Simulation summary

| compound | space group | system | functional | remark | result |
|---|---|---|---|---|---|
| the CsCl-type RuAl(110) / 3 atomic planes of Ta-terminated rock-salt TaN(111) / CsCl-type RuAl(110) junction | - | listed from the bottom up, matched at 8:12:8 surface cells, strained by up to 3%, each crystal's close-packed rows turned from the last one's by 7° then 7° | DFT (r2SCAN) | an idealized interface | out-of-plane separation Δz between the adjoining surfaces of TaN and the upper RuAl 2.27 Å; shortest N-Al contact at the top RuAl-on-TaN interface 3.70 Å; shortest N-Ru contact at the top RuAl-on-TaN interface 3.54 Å; shortest Ta-Al contact at the top RuAl-on-TaN interface 2.76 Å; shortest Ta-Ru contact at the top RuAl-on-TaN interface 2.48 Å |
| [TaOF2(OH)3]²⁻(aq) | - | geometry: octahedral, multiplicity: 1 | B3LYP-D4/C-PCM with no outer waters | - | bond length r(O-H) at the H bearing the most positive charge 0.968 Å; ZPE 115.0 kJ mol⁻¹; ligancy of Ta 6 |
| SiFI2* decomposition to SiFI* + I* on the Si termination of C49-TiSi2(021) in the a < c < b cell setting | - | - | rev-vdW-DF2 | this method missed its lab check; no saddle, as the path falls straight to the products | proposed-path barrier height above the adsorbed initial state 0.06 eV |
| bare W(110) | - | reaction Hf(NO3)4 → HfN4O12* (with its ring open) at a full inhibitor layer of bis(dimethylamino)dimethylsilane (bound by SiMe2(NMe2)2 → SiC4H12N* + C2H6N*; 1.3 per nm²), less one molecule per cell,, 1.48 nm² cell, gas at 10 Pa | transition-state theory on rev-vdW-DF2//r2SCAN+rVV10 | not checked against measurements; a product has no bond to the surface, and might desorb; an upper limit; other bonds change too; with estimated vibrations | base-10 logarithm of the per-site net rate in s⁻¹ at 150 °C, assuming no competing reactions 4.1; base-10 logarithm of the per-site net rate in s⁻¹ at 250 °C, assuming no competing reactions 4.0; base-10 logarithm of the per-site net rate in s⁻¹ at 350 °C, assuming no competing reactions 4.0 |
| amorphous HfO2 with 6.7×10¹⁴ OH/cm² | - | reaction O-H* + HfCp2Cl2 → O-Hf(C5H5)Cl2* + CpH (HfCp2Cl2 = dichlorobis(cyclopentadienyl)hafnium) at a full inhibitor layer of acetylacetone (enol) (bound by Hacac + OH* → C5H7O2* + H2O; 3.3 per nm²), cell footprint 1.19 nm² | rev-vdW-DF2//r2SCAN+rVV10 | not checked against measurements; from a constrained structure, not a true saddle; one patch of a glass that a learned potential made | transition-state energy relative to the separated reactants 3.43 eV; surface reaction barrier starting from the adsorbed state 4.06 eV; ΔE‡ shift of the TS level by the inhibitor (inhibited − uninhibited, best site on each) 3.85 eV |
| GaP (gallium monophosphide) | No. 216 | Sn substituting for P at an intrinsic stacking fault (ISF) on (111), -1 charge state, referenced to the corresponding bulk site on the energetically favored side of the polar fault | PBEsol on rescaled r2SCAN geometries (VASP) | not checked against measurements; uncertain by about 0.005 eV from the potential step across the fault | site energy at 0.4 Å from the fault center toward the anion face (hexagonal stacking) -0.035 eV; site energy ΔE in a hexagonal (h) stacking environment, 2.8 Å from the centre of the planar defect towards the cation-terminated face -0.030 eV |
| amorphous indium gallium zinc oxide with an atomic ratio of In:Ga:Zn = 1:1:4 | - | Zn atom (bonded to 4 O; to 5 O without the defect; 2.48 Å from the defect) at an O vacancy (charge +2; the missing O was bonded to 1 In and 3 Zn; nearest metals In at 1.6 Å, Zn at 2.5 Å, Zn at 2.5 Å, Zn at 2.7 Å and Ga at 3.0 Å) | DFT (r2SCAN) | such values missed their lab check; a learned potential made the glass | ⁶⁷Zn quadrupole coupling constant (C_Q) 39.9 MHz; EFG asymmetry parameter η 0.32 |
| WSe2 (5 ML, AbA BcB AbA BaB AcA stacking) | - | registry given bottom first, anions in caps | optB86b-vdW | not checked against measurements | VBM relative to the vacuum level above -5.084 eV; CBM energy referenced to the top-surface vacuum level -4.013 eV |
| Si(001)-(2×1):Cl surface, apart from the reacting sites | - | reaction GeH3CH3(g) → GeH2CH3* + H* (dissociative adsorption) at the two atoms of one dimer (bare Si and bare Si), cell cross-section 2.36 nm² parallel to the surface | transition-state theory on HSE06-D3(BJ)//r2SCAN+rVV10 with a CCSD(T) cluster correction | r2SCAN+rVV10 missed its lab check on barriers | log10 of the reaction rate per free site in s⁻¹ from the gas at 1 Torr and 400 °C 4.3; log10 of the reaction rate per free site in s⁻¹ from the gas at 1 Torr and 600 °C 3.8; log10 of the reaction rate per free site in s⁻¹ from the gas at 1 Torr and 800 °C 3.5; log10 of the reaction rate per free site in s⁻¹ from the gas at 1 Torr and 1000 °C 3.3; base-10 logarithm of the rate constant (s⁻¹) at 400 °C, with the adsorbed state as the initial state 10.0; base-10 logarithm of the rate constant (s⁻¹) at 600 °C, with the adsorbed state as the initial state 10.7 |
| clean Si-Co-Si trilayer-terminated CoSi2(111) | - | surface Si atom (bonded to 3 Co and 2 Si, and to Cl and W of the adsorbate; 0.1 Å above the adsorbate-free surface's top heavy atom) beside reacted WCl5 (split into Cl2W (on Co and Si), 2 × Cl (on Si) and Cl (on Co and Si)), θ = 0.91 nm⁻² | r2SCAN on r2SCAN+rVV10 geometries | other products may be lower | ground-state partial charge on Si from Bader analysis 0.79 e; Si Bader charge (core-hole state, incl. hole charge) -0.09 e |
| isolated neutral He–Ir atom pair | - | lowest-energy state found, zero impact parameter, as a function of c.m. collision energy | scalar-relativistic PBE0 | not checked against measurements; lacks spin-orbit coupling, which matters here | apsis of the collision at 1 eV 1.609 Å; apsis of the collision at 3 eV 1.306 Å; apsis of the collision at 10 eV 1.089 Å; apsis of the collision at 30 eV 0.887 Å; apsis of the collision at 100 eV 0.661 Å |
| InCp adsorbed on hydroxylated wurtzite ZnO(10-10), with 3.0 terminal OH, 3.0 bridging OH and 3.0 H2O per nm² | - | molecularly adsorbed at 0.75 per nm² | rev-vdW-DF2//r2SCAN+rVV10 | not checked against measurements | E_slab+ads − E_slab − E_ads,free -0.43 eV |
| HCl on an otherwise clean Al(111) surface | - | coverage 0.91 per nm², reacted: split into Cl (on Al) and H (on Al), 1 Cl-H bond opened | r2SCAN+rVV10 | this method missed its lab check; other products may be lower | adsorption energy with surface reaction, referenced to the gas-phase molecule (exothermic negative) -1.10 eV |
| monoclinic ZrO2(-111), hydroxylated (4.5 bridging OH per nm²) | - | reaction Ru(tmm)(CO)3 → Ru(tmm)(CO)2* + CO (Ru(tmm)(CO)3 = tricarbonyl(trimethylenemethane)ruthenium) at a full inhibitor layer of bis(dimethylamino)dimethylsilane (bound by SiMe2(NMe2)2 + H* → SiC4H12N* + C2H7N; 2.3 per nm²), less one molecule per cell,, 1.33 nm² supercell, gas pressure 10 Pa | transition-state theory on rev-vdW-DF2//r2SCAN+rVV10 | not checked against measurements; an unconfirmed saddle; with estimated vibrations | base-10 logarithm of the per-site net rate in s⁻¹ at 150 °C, assuming no competing reactions -10.2; base-10 logarithm of the per-site net rate in s⁻¹ at 250 °C, assuming no competing reactions -8.3; base-10 logarithm of the per-site net rate in s⁻¹ at 350 °C, assuming no competing reactions -7.0 |
| reaction SiOH* → OH* + Si* on Si-terminated tetragonal MoSi2(112) | - | - | harmonic transition-state theory on rev-vdW-DF2 | this method missed its lab check on barriers; the surface itself rearranges | log10 of the forward rate constant in s⁻¹ at 200 °C 6.0; log10 of the forward rate constant in s⁻¹ at 300 °C 7.1; log10 of the forward rate constant in s⁻¹ at 400 °C 7.9 |
| NH3/hexagonal La2O3(0001) (clean) | - | molecularly adsorbed at 0.83 per nm² | RPA@PBEsol//r2SCAN+rVV10 | not checked against measurements | E_slab+ads − E_slab − E_ads,free -0.63 eV |